Calculated properties

## BaCaF4 in Cmcm
HSE06 results
theoretical smallest direct gap: 7.986 eV

## RbHO in Cmc21
SOGGA11-X results
theoretical smallest direct gap: 7.112 eV